Computed values

Formula; Symmetry; System; Theory; Remark; Result
Fe2PtPd; I4/mmm; -; TPSS; -; "N(E) within ~0.4 eV of EF 0.677 states/eV per atom; spin polarisation near the Fermi level -47.69 %; largest atomic spin magnetic moment 2.928 μ_B"
LaIrSi3; I4mm; neutral Ir vacancy, 25-atom cell; optB88-vdW; -; N(E) within ~0.4 eV of EF 0.348 states/eV per atom
ordered Ta0.5Nb0.5C; #51; point defect V_Nb⁰, 32-atom supercell; r2SCAN; -; N(E) within ~0.4 eV of EF 0.407 states/eV per atom
W3AlMo2N6 (tungsten aluminum molybdenum nitride); #8; point defect V_Mo⁰ (site 2 of 2), 36-atom supercell; r2SCAN; -; N(E) within ~0.4 eV of EF 0.325 states/eV per atom
ScNbInC (scandium niobium indium carbide); #187; point defect V_In⁰ (next to 6 In and 6 Sc), 32-atom supercell; PBEsol; -; N(E) within ~0.4 eV of EF 0.403 states/eV per atom
Zn-Pb compound ZnPb; #221; point defect O_i⁰, 32-atom supercell; PBE; -; N(E) within ~0.4 eV of EF 0.449 states/eV per atom
Y-Fe compound Y3Fe2; #176; -; PBE+rVV10L; -; "N(E) within ~0.4 eV of EF 1.156 states/eV per atom; spin polarisation near the Fermi level -27.99 %; largest atomic spin magnetic moment 1.064 μ_B"
Ir-Pt compound Ir7Pt; #65; point defect V_Ir⁰ (site 3 of 4), 32-atom supercell; r2SCAN; -; N(E) within ~0.4 eV of EF 1.004 states/eV per atom
NbMoS2Se2; P3m1; neutral Se vacancy (next to 3 Mo), 24-atom cell; r²SCAN+D3(BJ); doubtful; N(E) within ~0.4 eV of EF 0.463 states/eV per atom
MnAsS3; -; sheet; BLYP; not the ground state; "N(E) within ~0.4 eV of EF 0.543 states/eV per atom; spin polarisation near the Fermi level -70.69 %; largest atomic spin magnetic moment 2.115 μ_B"
WRuIr2O8; Cmmm; neutral O interstitial, 24-atom cell; revTPSS; -; N(E) within ~0.4 eV of EF 0.390 states/eV per atom
fcc Pt; -; -; PBEsol; doubtful; N(E) within ~0.4 eV of EF 1.552 states/eV per atom
Co-Cu-Al compound CoCuAl2; #123; -; PBEsol; -; "N(E) within ~0.4 eV of EF 0.413 states/eV per atom; spin polarisation near the Fermi level 0.82 %; largest atomic spin magnetic moment 0.377 μ_B"
Ir-Al compound IrAl; #156; point defect C_i⁰, 32-atom supercell at -3% (0001) epitaxial strain; LDA; -; N(E) within ~0.4 eV of EF 0.466 states/eV per atom
Pd-Au-Cu-Sn compound PdAu2Cu3Sn6; #146; -; PBEsol; -; N(E) within ~0.4 eV of EF 0.337 states/eV per atom
Li; Fm-3m; neutral C interstitial, 36-atom cell; PBEsol; -; N(E) within ~0.4 eV of EF 0.462 states/eV per atom
Zr2CN; #123; point defect V_Zr⁰ (next to 4 C and 2 N), 32-atom supercell; PBE; -; N(E) within ~0.4 eV of EF 0.237 states/eV per atom
BiInAsSb; #160; point defect As_Bi⁰, 28-atom supercell; r2SCAN; -; N(E) within ~0.4 eV of EF 0.476 states/eV per atom
ordered GaP0.5Sb0.5; #156; point defect Si_Sb, 1 out of 9; LDA; -; N(E) within ~0.4 eV of EF 0.099 states/eV per atom
Zr6P2O; #12; -; LDA; -; N(E) within ~0.4 eV of EF 0.611 states/eV per atom
Heusler TiRu2Al; -; point defect Mn_Ti, 1 out of 8; vdW-DF-cx; doubtful; "N(E) within ~0.4 eV of EF 0.685 states/eV per atom; spin polarisation near the Fermi level 0.93 %"
MoN (molybdenum nitride); #194; point defect O_N, 25% O substitution; vdW-DF-cx; -; N(E) within ~0.4 eV of EF 0.588 states/eV per atom
L21 NbRu2Al; -; -; PBEsol; -; N(E) within ~0.4 eV of EF 0.118 states/eV per atom
SnGe6C; #156; point defect V_Sn⁰, 32-atom supercell; SCAN; -; N(E) within ~0.4 eV of EF 0.171 states/eV per atom